{"compound": "bare Mo(110) surface relative to amorphous TiO₂ with 4.1 OH nm⁻²", "system": "initial uptake of MoCl5 after the inhibitor butanal (100 Pa; a full layer wherever it stays), precursor pressure at the surface 10 Pa", "method": "transition-state theory on r²SCAN+rVV10 (no better than guessing on published processes)", "remark": "this method missed its lab check on sticking probabilities; first steps on ideal surfaces, not a film's selectivity; one patch of a glass that a learned potential made; the limits are for a further step that takes 1 s or no time; this approach missed its lab check on selectivity; uptake on Mo(110) is rough; uptake on TiO2 is rough", "log10 uptake-rate ratio, Mo(110) over TiO₂, at 400 °C (lower bound)": -2.6, "log10 uptake-rate ratio, Mo(110) over TiO₂, at 550 °C (lower bound)": -5.0, "log10(uptake rate on Mo(110) / uptake rate on TiO₂) at 400 °C, upper limit": -1.4, "log10(uptake rate on Mo(110) / uptake rate on TiO₂) at 550 °C, upper limit": -1.6}